Calculated properties

Calculations on K2P3 (No. 69) with r2SCAN+rVV10 yield a density of 2.04 g/cm³, an energy above competing phases of -34 meV/atom and a cohesive energy of 3.07 eV/atom.

Calculations on SrAg2GeTe4 (No. 23) with r2SCAN+rVV10 yield a density of 6.04 g/cm³, an energy above competing phases of 27 meV/atom, a cohesive energy of 3.33 eV/atom and a states at Fermi level of 0.06 per eV per atom.

Calculations on RbScHBP2O9 (No. 2) with r²SCAN yield a density of 3.11 g/cm³, an energy above competing phases of -6 meV/atom and a cohesive energy of 5.70 eV/atom.

Calculations on Ag3BiTe4 (C2/m) with r2SCAN+rVV10 yield a density of 7.96 g/cm³, an energy above competing phases of 42 meV/atom, a cohesive energy of 2.85 eV/atom and a states at Fermi level of 0.38 per eV per atom.

With r²SCAN, we obtain for CeAuAl3 (No. 107) a density of 6.82 g/cm³, an energy above competing phases of -61 meV/atom, a cohesive energy of 4.31 eV/atom and a states at Fermi level of 0.28 per eV per atom.

Calculations on Tl2ZrTe3 (C2/m) with r2SCAN+rVV10 yield a density of 7.45 g/cm³, an energy above competing phases of -1 meV/atom and a cohesive energy of 3.74 eV/atom.

With r²SCAN, we obtain for NaAu2Zn3 (P6/mmm) a density of 9.22 g/cm³, an energy above competing phases of 44 meV/atom, a cohesive energy of 2.31 eV/atom and a states at Fermi level of 0.29 per eV per atom.

Calculations on Mg2ZnO3 (P-3m1) with r2SCAN+U yield a density of 4.75 g/cm³ and an energy above competing phases of 34 meV/atom.

Calculations on ordered Hf0.75Zr0.125Ti0.125 (No. 187) with r²SCAN yield a density of 11.46 g/cm³, an energy above competing phases of 38 meV/atom, a cohesive energy of 6.04 eV/atom and a states at Fermi level of 0.66 per eV per atom.

Calculations on Ta2GaP (No. 194) (spin-restricted) with r²SCAN yield a density of 11.39 g/cm³, a cohesive energy of 5.93 eV/atom and a states at Fermi level of 0.454 per eV per atom.

With r²SCAN, we obtain for CaPd5Ge2 (No. 139) a density of 9.18 g/cm³, an energy above competing phases of 176 meV/atom, a cohesive energy of 4.27 eV/atom and a states at Fermi level of 0.36 per eV per atom.

Calculations on TbRhO3 (No. 62) with r²SCAN yield a density of 8.97 g/cm³ and an energy above competing phases of -57 meV/atom.

Calculations on Ho3CrO6 (No. 148) with r2SCAN+rVV10 yield a density of 8.15 g/cm³ and an energy above competing phases of 34 meV/atom.

Calculations on CsRu2As2 (I4/mmm) with r²SCAN yield a density of 6.60 g/cm³, an energy above competing phases of -78 meV/atom, a cohesive energy of 4.29 eV/atom and a states at Fermi level of 0.59 per eV per atom.

Calculations on TmPt3Ga2 (No. 194) with r²SCAN yield a density of 14.77 g/cm³, an energy above competing phases of -28 meV/atom and a states at Fermi level of 0.31 per eV per atom.

Calculations on Fe3CoB4 (No. 6) with r²SCAN yield a density of 7.03 g/cm³, an energy above competing phases of 30 meV/atom, a cohesive energy of 5.68 eV/atom and a states at Fermi level of 0.41 per eV per atom.

With r²SCAN, we obtain for Ti5Si3C (P63/mcm) a density of 4.50 g/cm³, a cohesive energy of 5.88 eV/atom and a states at Fermi level of 0.566 per eV per atom.

Calculations on Ti2AlB2 (No. 65) with r²SCAN yield a density of 4.23 g/cm³, an energy above competing phases of 24 meV/atom, a cohesive energy of 5.89 eV/atom and a states at Fermi level of 0.33 per eV per atom.

Calculations on YCu2 (No. 74) with r²SCAN yield a density of 6.76 g/cm³, an energy above competing phases of -16 meV/atom, a cohesive energy of 4.22 eV/atom and a states at Fermi level of 0.60 per eV per atom.

With r²SCAN, we obtain for beta-yttrium trifluoride a density of 5.06 g/cm³ and a cohesive energy of 6.18 eV/atom. Experimentally, it has a density of 5.069 g/cm³ and a cohesive energy of 6.14 eV per atom (heats of formation).

Calculations on BaGa (No. 166) with vdW-DF-cx yield a density of 4.60 g/cm³, an energy above competing phases of 42 meV/atom and a states at Fermi level of 0.43 per eV per atom.

Calculations on PtSn15Te16 (No. 229) with r2SCAN+rVV10 yield a density of 6.78 g/cm³, an energy above competing phases of 64 meV/atom, a cohesive energy of 3.31 eV/atom and a states at Fermi level of 0.26 per eV per atom.

With r²SCAN, we obtain for MnPd3Cu4 (No. 123) a density of 9.85 g/cm³, an energy above competing phases of 62 meV/atom, a cohesive energy of 4.06 eV/atom and a states at Fermi level of 0.36 per eV per atom.

With r²SCAN, we obtain for PtSc7Mo12O48 (No. 1) a density of 3.29 g/cm³, an energy above competing phases of 19 meV/atom and a cohesive energy of 6.02 eV/atom.